Simulation summary

formula & symmetry & functional & remark & mixing energy relative to Cr$_{3}$Ga and Nb$_{3}$Ga in the Pm$\bar{3}$n structure [meV/atom] \\
\hline
Nb$_{3}$Cr$_{3}$Ga$_{2}$ & R32 & vdW-DF & doubtful: it includes the strain energy of another functional's geometry & 58.62 \\